Within PBEsol ΔSCF on HSE06 geometries, an Al atom (bonded to 5 O at 1.80 to 2.00 Å; bonded to the added O; 3.5 Å into the amorphous Al2O3 from the interface) at interstitial O (charge -2; 1.8 Å into the amorphous Al2O3 from the interface) in a stack of a-Al₂O₃/a-InGaZnO₄ stack (remark: atoms' shifts narrowly missed their lab check; one small model of the interface; includes a wider rearrangement of the stack; atoms move off their sites; the frozen core made Al's shifts 12% off in test molecules) is found to have an E_B(Al 2p, with defect) − E_B(Al 2p, same atom without defect) of -0.21 eV, an Al 2p binding-energy shift excluding final-state screening, vs. the same atom with no defect of -0.14 eV and a screening part of the defect-induced Al 2p core-level shift (same atom, with vs. without the defect) of -0.07 eV.
Within PBEsol ΔSCF on HSE06 geometries, an Al atom (bonded to 3 O at 1.79 to 1.93 Å; 1.7 Å from the defect's centre; 2.5 Å into the amorphous Al2O3 from the interface) at an O vacancy (charge 0; 1.9 Å into the amorphous Al2O3 from the interface) in a stack of amorphous-Al₂O₃/β-Ga₂O₃(2̄01) stack (remark: atoms' shifts narrowly missed their lab check; one small model of the interface; the glass has partly ordered; the frozen core made Al's shifts 12% off in test molecules) is found to have an E_B − ⟨E_B⟩ for Al 2p (average taken inside the amorphous Al₂O₃ without the defect) of -0.62 eV, an initial-state contribution to the Al 2p core-level shift relative to the mean line position inside defect-free amorphous Al₂O₃ of 0.15 eV and a final-state relaxation component of the aluminum 2p photoemission shift from the average line inside the amorphous Al₂O₃ before the defect is introduced of -0.77 eV.
Within r2SCAN ΔSCF on HSE06 geometries, an Al atom (bonded to 4 O at 1.82 to 2.04 Å and 1 Al at 2.78 Å; 1.6 Å from the defect's centre; 2.5 Å into the amorphous Al2O3 from the interface) at an O vacancy (charge 0; 2.8 Å into the amorphous Al2O3 from the interface) in a stack of (001)Si/Al₂O₃ structure (remark: atoms' shifts narrowly missed their lab check; one small model of the interface; the frozen core made Al's shifts 12% off in test molecules) is found to have an E_B − ⟨E_B⟩ for Al 2p (average taken inside the amorphous Al₂O₃ without the defect) of -0.72 eV.
An Al atom (bonded to 5 O at 1.77 to 2.07 Å; 3.6 Å from the defect's centre; 4.4 Å into the amorphous Al2O3 from the interface) at an O vacancy (charge 0; 3.5 Å into the amorphous Al2O3 from the interface) in a stack of (001)Ge/Al₂O₃ structure was studied in r2SCAN ΔSCF on HSE06 geometries (remark: atoms' shifts narrowly missed their lab check; one small model of the interface; the frozen core made Al's shifts 12% off in test molecules), where its E_B(Al 2p, with defect) − E_B(Al 2p, same atom without defect) equals 0.14 eV.
Ca on Al's site next to O on N's site in wurtzite AlN [P63mc] (charge 0, atom: Al with 3 N at 1.85 to 1.89 Å and 1 O at 1.88 Å, 1.9 Å from the defect) was studied in PBEsol ΔSCF on r2SCAN geometries (remark: such values missed their lab check, which had only other elements), where its Al 2p core-electron binding energy shift (ΔCEBE) relative to the pristine lattice equals 0.61 eV.
Within PBEsol ΔSCF on r2SCAN geometries, silicon-site aluminum neighboring an oxygen vacancy defect in zircon (ZrSiO₄) (charge +1, atom: Al with 4 O at 1.71 to 1.97 Å, part of the defect) (remark: such values missed their lab check, which had only other elements) is found to have an Al 2p core-level binding energy shift relative to substitutional Al on the Si site in charge state -1 of 1.27 eV.
Within LAK ΔSCF on r2SCAN geometries, an Al atom (bonded to 1 N at 1.81 Å and 3 O at 1.81 to 1.84 Å; bonded to the added N; 3.6 Å into the amorphous Al2O3 from the electrode's outer plane) at N on O's site (2.1 Å into the amorphous Al2O3 from the electrode's outer plane) in a stack of non-crystalline Al₂O₃ confined between the (001) faces of two TiN electrodes (remark: atoms' shifts narrowly missed their lab check; one small model of the interface; the stack has a lower, rebuilt form; the frozen core made Al's shifts 12% off in test molecules) is found to have an E_B(Al 2p, with defect) − E_B(Al 2p, same atom without defect) of -1.08 eV.
Within r2SCAN ΔSCF, yttrium-site aluminum neighboring the oxygen self-interstitial in cubic Y₂O₃ [Ia3̄] (charge -2, on the Y site with 6 O at 2.25 to 2.33 Å, atom: Al with 4 O at 1.75 to 1.83 Å, part of the defect) (remark: such values missed their lab check, which had only other elements) is found to have an Al 2p core-level binding energy shift relative to substitutional Al on the Y site in charge state 0 of -0.88 eV, an initial-state Al 2p binding-energy shift with respect to the Al_Y defect with charge 0 of -0.92 eV and an Al 2p XPS shift due to final-state effects (referenced to aluminum substituting for yttrium in the 0 charge state) of 0.04 eV.